Relaxed structures from a DFT study of N on O's site next to Sr on Zr's site in ZrO2 (P21/c); on the O site with 3 Zr at 2.05 to 2.16 Å

They can include metastable forms, forms that only their symmetry keeps from distorting, and reference structures, such as a clean host or a free molecule. Many lattices were held, and may come from another functional. Learned potentials proposed many of the starting structures, and made any amorphous part.

A supercell with the defect (1 N, 95 O, 1 Sr and 47 Zr atoms, charge -1), relaxed in r2SCAN:
144
Lattice="-4.2917 -10.4497 -5.2508 4.2917 -10.4497 5.2508 -11.1685 5.2249 5.2802" pbc="T T T"
Zr -3.38 -10.178 -3.689
O -4.969 -9.104 -2.735
O -4.48 -6.589 -2.518
O -4.474 -11.794 -2.437
O -2.587 -14.799 -1.799
O -7.793 -9.572 -1.779
O -2.632 -9.57 -1.828
O -2.584 -4.563 -1.841
Zr -6.066 -10.656 -1.498
Zr -5.988 -5.362 -1.513
Zr -8.95 -8.028 -1.083
Zr -3.828 -8.043 -1.091
Zr -3.799 -13.304 -1.046
O -2.066 -17.448 -0.843
O -7.219 -12.214 -0.841
O -2.097 -12.18 -0.796
O -12.455 -6.959 -0.813
O -2.053 -7.043 -0.821
O -7.225 -6.928 -0.807
N -1.013 -1.764 -0.636
O -0.212 -19.65 -0.12
O -5.412 -14.412 -0.069
O -0.218 -14.402 -0.149
O -10.545 -9.169 -0.111
O -5.409 -9.172 -0.11
O -0.248 -9.224 -0.119
O -10.553 -3.973 -0.099
O -0.201 -4.122 -0.029
O -5.446 -3.984 -0.028
O -4.935 -11.715 0.139
O -10.089 -6.496 0.122
O -4.872 -6.498 0.11
O -3.076 -13.951 0.832
O -8.219 -8.679 0.832
O -3.076 -8.73 0.818
O -13.351 -3.496 0.834
O -8.242 -3.469 0.845
O -3.013 -3.476 1.033
Zr -1.348 -18.05 1.107
Zr -1.336 -12.854 1.119
Zr -6.485 -12.842 1.127
Zr -11.674 -7.639 1.089
Zr -6.479 -7.594 1.095
Zr -1.355 -7.614 1.117
Zr -11.596 -2.408 1.123
Zr -6.456 -2.4 1.083
Zr -1.341 -2.479 1.34
Zr 0.935 -15.469 1.542
Zr -9.397 -10.212 1.527
Zr -4.274 -10.235 1.535
Zr 0.82 -10.244 1.491
Zr 0.925 -5.058 1.54
Zr -9.403 -5.01 1.536
Zr -4.261 -4.98 1.524
Zr -4.265 0.238 1.535
Zr -4.257 -15.464 1.562
O -2.528 -16.554 1.807
O -2.637 -11.381 1.831
O -7.659 -11.287 1.797
O -12.878 -6.127 1.831
O -7.681 -6.101 1.83
O -2.516 -6.1 1.828
O -7.672 -0.858 1.825
O -2.512 -0.851 1.798
O -0.701 -14.376 2.426
O -5.829 -14.325 2.542
O -10.975 -9.108 2.513
O -5.849 -9.09 2.526
O -0.687 -9.058 2.511
O -10.983 -3.902 2.539
O -5.828 -3.867 2.55
O -5.829 1.35 2.524
O -0.335 -11.642 2.588
O -0.618 -3.937 2.619
O -10.517 -6.578 2.738
O -5.347 -6.563 2.731
O -5.349 -17.02 2.758
O -10.463 -11.775 2.755
O -5.368 -11.79 2.766
O -0.185 -6.559 2.767
O -10.456 -1.378 2.762
O -5.342 -1.338 2.755
O -8.652 -14.803 3.452
O -3.489 -14.796 3.459
O 1.573 -9.663 3.486
O -8.645 -9.567 3.454
O -3.525 -9.564 3.452
O -8.651 -4.363 3.46
O -3.534 -4.403 3.525
O -8.677 0.881 3.466
Zr -6.913 -10.651 3.74
Zr -1.807 -10.661 3.727
Zr -12.07 -5.469 3.738
Zr -6.909 -5.432 3.733
Zr -6.931 -0.203 3.725
Zr -6.942 -15.908 3.751
Zr -12.039 -10.666 3.758
Zr -1.784 -5.453 3.765
Zr -12.061 -0.277 3.753
Sr 0.777 -13.036 4.096
Zr -4.684 -13.284 4.166
Zr -9.79 -13.249 4.175
Zr -9.835 -8.054 4.166
Zr -4.697 -8.045 4.154
Zr 0.446 -8.033 4.161
Zr -9.833 -2.854 4.188
Zr -4.68 -2.822 4.151
Zr -9.953 2.371 4.164
O -8.07 -12.204 4.427
O -2.975 -12.187 4.447
O -2.95 -6.989 4.443
O -8.104 -1.742 4.45
O -8.115 -6.93 4.489
O -1.123 -9.121 5.131
O -6.248 -3.956 5.148
O -6.265 -9.17 5.159
O -5.768 -6.486 5.344
O -10.919 -11.73 5.388
O -5.767 -11.709 5.382
O -0.718 -11.587 5.404
O -10.917 -6.512 5.351
O -0.62 -6.488 5.378
O -10.891 -1.373 5.432
O -5.77 -1.249 5.364
O -10.94 3.848 5.453
O -9.065 -8.717 6.09
O -3.943 -8.693 6.091
O 1.215 -8.693 6.076
O -9.038 -3.535 6.115
O -3.938 -3.427 6.096
O -9.087 1.716 6.078
Zr -7.331 -2.366 6.335
Zr -7.339 -7.614 6.371
Zr -2.195 -7.633 6.36
Zr -5.102 -10.234 6.801
Zr -5.062 -5.011 6.75
O -8.487 -11.376 7.028
O -3.337 -6.058 7.036
O -8.501 -0.883 7.081
O -8.652 -6.21 7.185
O -6.623 -3.817 7.741
O -6.706 -9.109 7.787
O -6.145 -6.506 7.92
Zr -7.748 -5.222 8.811
